amorphous SiO2 with 4.1 Si-CH3 groups/nm², O atom (in a molecule with no bond to the surface; bonded to H and P; donating an H bond to O; one of 2 alike) of intact adsorbed BuPO3H2, at a coverage of 0.69/nm² / r2SCAN+rVV10 (remark: one small patch, and a learned potential made the glass) / O–H bond length: 0.98 Å / O–P bond length: 1.59 Å / H···O distance of the donated hydrogen bond: 1.91 Å / z − z(top heavy atom of the adsorbate-free surface): -0.2 Å
hydroxyl-covered monoclinic HfO2(-111) with OH densities of 2.3 nm⁻² (terminal) and 2.3 nm⁻² (bridging), surface O atom (bonded to H and 2 Hf, and to Mo of the adsorbate; donating an H bond to O; 0.5 Å below the adsorbate-free surface's top heavy atom) beside the adsorbed product of the step Mo(CO)6 → Mo(CO)5* + CO, at a coverage of 0.76/nm² / r2SCAN+rVV10 (remark: the product may have lower forms) / O–H bond length: 1.02 Å / shortest O–Hf bond: 2.23 Å / distance from O to its farthest bonded Hf neighbor: 2.25 Å / O–Mo bond length to the adsorbate: 2.35 Å / H···O distance of the donated hydrogen bond: 1.60 Å
a-Al2O3 (7.2 OH/nm²), surface O atom (bonded to H and 2 Al; donating an H bond to Cl; 2.5 Å below the adsorbate-free surface's top heavy atom) beside intact adsorbed HfCl4, at a coverage of 0.90/nm² / r2SCAN+rVV10 (remark: one small patch, and a learned potential made the glass; the surface is metastable, as it has a lower form; a bond of the surface opens) / O–H bond length: 0.98 Å / shortest O–Al bond: 1.79 Å / distance from O to its farthest bonded Al neighbor: 1.80 Å / H···Cl distance of the donated hydrogen bond: 2.20 Å